DFT (r2SCAN) gives the (201) face of ZrPd6Cu in P4/mmm, #123 a specific surface energy of 1.62 J m-2.
DFT (r2SCAN) predicts that Zr2Si in I4/mcm, #140 has an electron–phonon coupling constant times mean square phonon energy (r2SCAN, including any spin–orbit correction) of 133 meV² and a logarithmic moment ω_log of the Eliashberg spectral function at the r2SCAN level, after any spin-orbit correction of 21.5 meV.
r2SCAN+rVV10 gives CaSn2P2 in P63/mmc, #194 a volume of 28.7 Å^3/atom.
r2SCAN+rVV10 gives LaBiS3 in P21/m, #11 a volume of 26.0 Å^3/atom.